Simulation summary

crystal  space group  method  remark  formation energy [eV per atom]
Zn3BeTe4  I-42m  DFT-PBEsol  -  -0.4
Al2CuRu  Fm-3m  DFT-PBEsol  -  -0.4
ordered TaW0.5Mo0.5C2  Amm2  r²SCAN+SOC  -  -0.3
Ir2Si3  P-3m1  DFT (LDA)  -  -0.5
PtV2HfS8  C2/m  DFT-PBEsol  -  -0.9
NiHfY  P4/nmm  r²SCAN+rVV10  -  -0.3
ordered K3CuI0.5Br1.5  C2  r²SCAN+D4  -  -1.1
TcBaN3  Cmcm  DFT (LDA)  doubtful: it includes the strain energy of another functional's geometry  -0.7
Ga2BAs2Sb  Imm2  PET-OMat-S+D3(BJ) (machine-learned potential)  -  0.0
SnGeSi4  P3m1  MS2  doubtful: it includes the strain energy of another functional's geometry  0.1
RuNb2Ti2  R-3m  SCAN+rVV10  -  -0.3
SnCoLi2S4  I-42m  hybrid DFT (HSE06)  -  -1.0
indium(I) selenide  Cmcm  PET-OMat-S (machine-learned potential)  -  -0.3
Co2MoTa  Cmmm  r²SCAN-L  -  0.0
Pt3Ir6Zr2Hf  C2/m  TPSS  doubtful: it includes the strain energy of another functional's geometry  -0.9
Ag3Te2  P-3m1  PBEsol+D3(BJ)  -  0.0
cobalt digermanide  Fm-3m  hybrid DFT (HSE06)  doubtful: it includes the strain energy of another functional's geometry  0.1
Mg3CaGe8  R-3m  MACE-MPA-0 (machine-learned potential)  -  -0.2
ordered Si0.125Ge0.875  P3m1  DFT (r2SCAN)  -  0.0
Mg3RbCs2H9  R-3m  DFT (LDA)  doubtful: it includes the strain energy of another functional's geometry  -0.5
Sn2ZrS5Se  P3m1  DFT (LDA)  -  -0.9
Al2TiSr3O9  P-3m1  hybrid DFT (HSE06)  -  -2.8
In2Mg6O  P4/mmm  DFT (LDA)  -  -0.7
GaIn5As2Sb4  C2  GAM  -  -0.1